[DFT (LDA)] GaAl3P3As (space group R3m), (11-20) surface, 5.8 Å film: average nearest-neighbor distance = 2.340 Å, film thickness measured between the outermost atomic centers = 4.486 Å, minimum interatomic distance = 2.301 Å
[PBE+D3(BJ)] HfSTe (space group P3m1), 2D sheet, 2L: average nearest-neighbor distance = 2.653 Å, separation of the outermost nuclei along the surface normal = 9.495 Å, mean spacing of neighbouring layers = 6.266 Å
[DFT (PBE)] Sn4S2TeSe, sheet: average nearest-neighbor distance = 2.691 Å, separation of the outermost nuclei along the surface normal = 2.998 Å, lattice constant a = 6.109 Å, average distance d_avg from Se to the 5 nearest atoms = 2.981 Å, average distance d_avg from Te to the 5 nearest atoms = 3.042 Å
[DFT (PBE)] orthorhombic Sr2Si (010) surface (space group Pnma), slab thickness = 10.3 Å: average nearest-neighbor distance = 3.115 Å, film thickness measured between the outermost atomic centers = 8.501 Å, minimum interatomic distance = 3.058 Å
[DFT (PBE)] rock-salt YS (space group Fm-3m), (001) surface, 16.6 Å film: average nearest-neighbor distance = 2.699 Å, film thickness measured between the outermost atomic centers = 14.16 Å, minimum interatomic distance = 2.602 Å
[DFT (PBEsol)] Nb2W2S4Te3Se, 2D sheet: average nearest-neighbor distance = 2.501 Å, separation of the outermost nuclei along the surface normal = 3.425 Å, lattice constant a = 6.756 Å, lattice parameter b = 11.72 Å, average distance d_avg from Se to the 3 nearest atoms = 2.557 Å, average distance d_avg from Te to the 3 nearest atoms = 2.758 Å
[DFT (r2SCAN)] AlBSb2 (11-20) surface (space group R3m), slab thickness = 6.0 Å: average nearest-neighbor distance = 2.256 Å, film thickness measured between the outermost atomic centers = 4.831 Å, minimum interatomic distance = 1.725 Å
[DFT (PBE)] ZrMoN2 (11-20) surface (space group P-6m2), slab thickness = 9.0 Å: average nearest-neighbor distance = 2.117 Å, film thickness measured between the outermost atomic centers = 7.675 Å, minimum interatomic distance = 2.032 Å
[DFT (PBE)] InAlN2 (space group Pmc21), (010) surface, 11.6 Å film: average nearest-neighbor distance = 1.954 Å, film thickness measured between the outermost atomic centers = 9.415 Å, minimum interatomic distance = 1.894 Å
[DFT (PBEsol)] TlBiSeTe (space group R3m), (11-20) surface, 4.4 Å film: average nearest-neighbor distance = 2.824 Å, film thickness measured between the outermost atomic centers = 2.347 Å, minimum interatomic distance = 2.667 Å
[DFT (PBEsol)] InGaSb2 (space group Cm), (010) surface, 14.1 Å film: average nearest-neighbor distance = 2.857 Å, film thickness measured between the outermost atomic centers = 11.98 Å, minimum interatomic distance = 2.766 Å
[DFT (PBE)] CsRbF2 (space group R-3m), (11-20) surface, 8.4 Å film: average nearest-neighbor distance = 2.755 Å, film thickness measured between the outermost atomic centers = 6.450 Å, minimum interatomic distance = 2.707 Å